Q: What does r2SCAN+rVV10 give for a surface Rh atom (bonded to 9 Rh, and to I of the adsorbate; level with the adsorbate-free surface's top heavy atom; one of 7 alike) beside reacted TiI4 (split into I3Ti (on Rh) and I (on Rh)) on clean Rh(111) (coverage 1.01 per nm²) (remark: other products may be lower)?
A: The minimum Rh–Rh bond length is 2.64 Å, the d_max(Rh–Rh) is 2.73 Å and the length of the Rh-I bond to the adsorbed species is 2.67 Å.